First-principles data

With BEEF-vdW, we obtain for FeTi₂Si₂ (P4/mbm) ((100)-plane biaxial strain: +1.5%) a net spin moment of 0.17 μ_B/atom.
With r2SCAN+D3(BJ), we obtain for CaVI₄ (P2/m) a net spin moment of 0.50 μ_B/atom.
Calculations on ZrCoNi₆ (P4/mmm) with PBEsol+SOC yield a net spin moment of 0.43 μ_B/atom.
With HSE06 hybrid DFT, we obtain for UCu₂P₂ (P3̄m1) ((101̄0)-plane biaxial strain: +1.5%) a net spin moment of 0.40 μ_B/atom.
Calculations on Nb₅CoZn₄ (P4/mmm) (in the unit cell of Hf₅CoZn₄) with DFT (PBEsol) yield a net spin moment of 0.16 μ_B/atom.
Calculations on Pt₂NiZn (I4/mmm) (FM) with AM05 yield a net spin moment of 0.24 μ_B/atom.
Calculations on Fe₃Pb₂ (R3̄m) with DFT (PBEsol) yield a net spin moment of 1.29 μ_B/atom.
With BEEF-vdW, we obtain for Ti₄FeCo₃ (I4/mmm) (I4/mmm-type order, 42% pairs of dissimilar atoms) a net spin moment of 0.32 μ_B/atom.
Calculations on Hf2FeIr2NiAl2 (P-4m2) with r2SCAN meta-GGA yield a net spin moment of 0.03 μ_B/atom.
With DFT-LDA, we obtain for LaNiO₆Br (P312) (up-up-down spin configuration) (remark: doubtful: this method may have relaxed the cell to another structure than the given one) a net spin moment of 0.00 μ_B/atom.
Calculations on UCo2Ge2 (I4/mmm) with r2SCAN meta-GGA yield a net spin moment of 0.78 μ_B/atom.
With r2SCAN+rVV10, we obtain for PtRhNi (P3m1) a net spin moment of 0.75 μ_B/atom.